{"formula": "partially F-terminated AlN(0001) (three F to every four top Al atoms)", "case": "surface Al atom (bonded to 3 N, and to Cl of the adsorbate; 1.7 Å below the adsorbate-free surface's top heavy atom; one of 3 alike) beside intact adsorbed SiCl4, 1.00 nm⁻² coverage", "xc": "PBEsol ΔSCF on r2SCAN+rVV10 geometries", "remark": "its lab check passed, but had no case like this; the slab has an unscreened polarization field; the slab's own field lowers the top's lines by roughly 0.55 eV against the substrate's; at best metastable, as a reacted form is lower; a bond of the surface opens", "core-level Al 2p3/2 binding-energy shift (relative to the substrate's own line) [eV]": 0.47}